Calculated properties

(11-20) hexagonal NbCrAlC surface in P-6m2, 6.0 Å thick film; GGA-PBEsol; surface energy: 2.75 J/m^2